crystal; space group; theory; result
Sn2AgSe3; Immm; PET-OMat-S (machine-learned potential); "Hill-averaged shear modulus GH 17.69 GPa; Young's modulus (Voigt–Reuss–Hill average) 47.77 GPa; ν (Hill average) 0.350; isotropic aggregate VP 3.454 km/s; transverse elastic wave velocity in the polycrystal 1.660 km/s; Debye temperature (elastic) 189.8 K"
Au2Sr2PAs; P-6m2; MACE-MPA-0 (machine-learned potential); "Hill-averaged shear modulus GH 31.79 GPa; Young's modulus (Voigt–Reuss–Hill average) 80.25 GPa; elastic stiffness constant C11 119.4 GPa; elastic stiffness constant C12 45.80 GPa; elastic stiffness constant C13 29.77 GPa; elastic stiffness constant C33 74.93 GPa"
InKSe; Cmcm; PBEsol; "Hill-averaged shear modulus GH 13.33 GPa; Young's modulus (Voigt–Reuss–Hill average) 34.09 GPa; ν (Hill average) 0.279; isotropic aggregate VP 3.221 km/s; transverse elastic wave velocity in the polycrystal 1.784 km/s; Debye temperature (elastic) 188.8 K"
AlAuTi; F-43m; HISS; "Hill-averaged shear modulus GH 66.51 GPa; Young's modulus (Voigt–Reuss–Hill average) 172.2 GPa; elastic stiffness constant C11 200.9 GPa; elastic stiffness constant C12 109.0 GPa; elastic stiffness constant C44 85.22 GPa; ν (Hill average) 0.294"
Hf5CN4; I4/mmm; PET-OMAD-S (machine-learned potential); "Hill-averaged shear modulus GH 164.1 GPa; Young's modulus (Voigt–Reuss–Hill average) 406.7 GPa; elastic stiffness constant C11 466.4 GPa; elastic stiffness constant C12 207.8 GPa; elastic stiffness constant C13 105.8 GPa; elastic stiffness constant C33 566.8 GPa"
SrCuO6I; P312; PBEsol; "Hill-averaged shear modulus GH 43.85 GPa; Young's modulus (Voigt–Reuss–Hill average) 113.8 GPa; elastic stiffness constant C11 188.8 GPa; elastic stiffness constant C12 85.17 GPa; elastic stiffness constant C13 54.81 GPa; elastic stiffness constant C33 114.0 GPa"
Pt3NiTi4Ge4; P-43m; SevenNet-0 (machine-learned potential); "Hill-averaged shear modulus GH 24.53 GPa; Young's modulus (Voigt–Reuss–Hill average) 69.35 GPa; highest phonon frequency at q = 0 for the cell used in the calculation 245.5 1/cm; excess enthalpy over a mechanical mixture of F-43m TiPtGe and F-43m TiNiGe 6.866 meV atom⁻¹; ν (Hill average) 0.414; isotropic aggregate VP 4.301 km/s"
Al8In2N8SbAs; P-4; PET-MAD-S 1.6 (machine-learned potential); "Hill-averaged shear modulus GH 79.71 GPa; Young's modulus (Voigt–Reuss–Hill average) 203.2 GPa; highest phonon frequency at q = 0 for the cell used in the calculation 698.9 1/cm; excess enthalpy over a mechanical mixture of I-4 InAl4N4As and I-4 InAl4N4Sb 7.333 meV atom⁻¹; ν (Hill average) 0.275; isotropic aggregate VP 7.479 km/s"
Y6Zn3Si2Ge; C2/m; PET-OMat-S (machine-learned potential); "Hill-averaged shear modulus GH 24.62 GPa; Young's modulus (Voigt–Reuss–Hill average) 65.96 GPa; highest phonon frequency at q = 0 for the cell used in the calculation 267.2 1/cm; excess enthalpy over a mechanical mixture of P4/mmm Y2ZnSi and P4/mmm Y2ZnGe 0.671 meV atom⁻¹; ν (Hill average) 0.340; isotropic aggregate VP 4.350 km/s"
PbSnLa4O10; P2/m; MACE-MPA-0 (machine-learned potential); "Hill-averaged shear modulus GH 54.63 GPa; Young's modulus (Voigt–Reuss–Hill average) 144.1 GPa; highest phonon frequency at q = 0 for the cell used in the calculation 524.6 1/cm; excess enthalpy over a mechanical mixture of Pbam La2SnO5 and Pbam La2PbO5 1.725 meV atom⁻¹; ν (Hill average) 0.319; isotropic aggregate VP 5.182 km/s"
Ga4YLaCa2Si3Ge; Cm; MACE-MPA-0 (machine-learned potential); "Hill-averaged shear modulus GH 39.86 GPa; Young's modulus (Voigt–Reuss–Hill average) 97.47 GPa; highest phonon frequency at q = 0 for the cell used in the calculation 318.1 1/cm; excess enthalpy over a mechanical mixture of C2/m Ca2LaYGa4Si4 and C2/m Ca2LaYGa4Ge4 0.016 meV atom⁻¹; ν (Hill average) 0.223; isotropic aggregate VP 4.887 km/s"
Pd2Pt2MoCr; Pmm2; MACE-MPA-0 (machine-learned potential); "Hill-averaged shear modulus GH 90.70 GPa; Young's modulus (Voigt–Reuss–Hill average) 236.6 GPa; highest phonon frequency at q = 0 for the cell used in the calculation 196.2 1/cm; ν (Hill average) 0.304; isotropic aggregate VP 4.846 km/s; transverse elastic wave velocity in the polycrystal 2.570 km/s"